Simulation summary

Q: What does r²SCAN, with a whole hole give for Y4SiTe4 (I4/m) (element: Si, hole: whole) (remark: may be 1 to 2 eV off in a magnet with no gap)?
A: The Si K-edge energy at the first inflection point (full core hole) is 1837.6 eV, the full-core-hole first-peak position in Si 1s XAS is 1840.4 eV and the position of the most intense feature in the silicon K-edge spectrum calculated with a full 1s hole is 1845.3 eV.